HISS gives an O-vacancy defect near the SiO2/Si(001) interface, structure 2 (1.4 Å into the Si from interface 1, total charge 0, reaction: Si-Si + H2 → Si-H + H-Si) (remark: one path at one site in one model; may include a change elsewhere in the stack; not checked against measurements) an ETS relative to neutral site + H2(g) of 2.50 eV and an energy of the final state with respect to the neutral site plus free H2 of 0.34 eV.
LC-ωPBE predicts that a Ga DB backed by three N atoms near the interface of Si3N4 with the polar faces of Al0.25Ga0.75N (0.6 Å into the Al0.25Ga0.75N from interface 1, the metal face, (0001), of Al0.25Ga0.75N against Si3N4, total charge 0, reaction: Ga• + H2 → Ga-H + H) (remark: one path at one site in one model; the released atom ends up bonded, not free; an end point may not be fully relaxed; not checked against measurements) has an energy of the final state with respect to the neutral dangling bond plus free H2 of 0.99 eV and a ΔE_rxn (separated reactants → separated products) of 0.89 eV.
PBE0-D3(BJ)//ωB97X-D3(BJ) predicts that dissociative electron capture by gaseous RuClBr2 to give RuBr2 + Cl⁻ (remark: not checked against measurements) has a thermochemical onset at 0 K of -0.97 eV.
r2SCAN molecular dynamics predicts that a recoiling Hf atom in HfO2 (monoclinic baddeleyite structure, axes a < b < c, β = 99°, bonded to 7 O, 192-atom cell at 0 K, kicked about 3° off [100], 33° from pointing at a bonded neighbour, on a line that passes 1.1 Å from the O atom 1.7 Å ahead, one trajectory after a recoil of 14.3 eV) (remark: may be off, as a trajectory didn't conserve energy well) has a distance of the primary knock-on atom (PKA) from its initial position at 92.04 fs of 1.84 Å, a distance of the primary knock-on atom (PKA) from its initial position at 137.04 fs of 2.08 Å, a distance of the primary knock-on atom (PKA) from its initial position at 208.29 fs of 2.09 Å, a distance of the primary knock-on atom (PKA) from its initial position at 309.53 fs of 1.55 Å, a distance of the primary knock-on atom (PKA) from its initial position at 463.28 fs of 1.08 Å and a distance of the primary knock-on atom (PKA) from its initial position at 695.77 fs of 1.22 Å.
LAK with a full core hole on r2SCAN geometries predicts that an O atom (neighbours Zn at 1.90 Å (which has 4 O), Zn at 2.05 Å (4 O), In at 2.14 Å (6 O); 2.98 Å from the defect) at an O vacancy (charge +2; the missing O was bonded to 1 In, 1 Ga and 1 Zn; nearest metals Zn at 2.3 Å, Ga at 2.7 Å, In at 3.0 Å, In at 3.1 Å and Ga at 3.4 Å) in a-In–Ga–Zn–O with cation ratio In:Ga:Zn = 2:1:2 (remark: such values missed their lab check; a learned potential made the glass) has a ΔE_onset (O K-edge XAS, relative to the same atom without the defect) of -0.04 eV and a defect-induced shift of the same atom's O K-edge absorption centroid of 0.04 eV.
optB88-vdW//rev-vdW-DF2 predicts that the formation of Ni* and cyclo[CCHCHCHCH]* from Ni(cyclo[CCHCHCHCH])* on the NiSi2(111) surface terminated by Si atoms (remark: the same calculation in rev-vdW-DF2 missed its lab check; no saddle was found on the path) has a maximum energy along the proposed reaction path, relative to the adsorbed reactant of 0.66 eV.
B2GP-PLYP-D3(BJ)//ωB97X-D3(BJ) gives gaseous Zr(OH)2 (name: dihydroxozirconium) (remark: not checked against measurements; a ground state's spin is unsure; not a one-electron transition, so may not be a spectrum's first strong band) a vertical ionization energy of 6.42 eV.
rev-vdW-DF2 predicts that substitutional Al at a site 1.4 Å below the Mo(100) surface (remark: this method missed its lab check on pure metals) has a substitution energy E_sub (Al on the Mo site, elemental solid reference states) of 0.21 eV and a segregation energy ΔE_seg referenced to a like site 4.6 Å beneath the surface (negative values favour this site) of 0.30 eV.
ωB97X-D3(BJ) gives the gas-phase ligand exchange MoOCl4 + AlI3 → MoOCl3I + AlClI2 a length of the reacting Mo–Cl bond in the first reactant of 2.27 Å, a MBO of the reacting Mo–Cl bond in reactant 1 of 1.09, a Hirshfeld charge q_Mo in reactant 1 of 0.82 e, a length of the aluminum–iodine bond that reacts in the second reactant of 2.43 Å, a Mayer bond order (MBO) of the reactive Al–I bond in the second reactant of 1.29 and a Hirshfeld charge on Al in the second reactant of 0.35 e.
RPBE//rev-vdW-DF2 predicts that RuC (P-6m2) (remark: not checked against measurements; has imaginary modes) has an E_form of 0.64 eV per atom.
hybrid DFT (HSE06) gives interstitial C in CaF2 (Fm-3m) (with the pure elements as reservoirs) (remark: a lower state may be missing; the guest may have taken a host atom's site; not checked against measurements) an E_form at the VBM (q = +4) of -6.76 eV.
HSE06 on r2SCAN geometries gives an O atom (bonded to 1 In and 2 Ga; 3.45 Å from the defect) at interstitial H (charge +1; as a hydroxyl; nearest metals Zn at 2.5 Å, Zn at 2.5 Å, Zn at 2.5 Å, Ga at 3.2 Å and Ga at 3.2 Å) in a-In–Ga–Zn–O with cation ratio In:Ga:Zn = 1:2:1 (remark: such values missed their lab check; a learned potential made the glass) a NQCC C_Q for ¹⁷O of 6.65 MHz.